Within PBE+D3(BJ), WMoS4 in P-3m1 (-2% biaxial strain in the (0001) plane) is found to have a mean atomic volume of 16.8 Å³/atom.
Within LDA, ordered Hf0.25Zr0.75N in Cmmm (+3.38% shear strain between [100] and [001]) is found to have a D(E) averaged from about 0.2 eV below to about 0.2 eV above E_F of 0.338 states/eV per atom.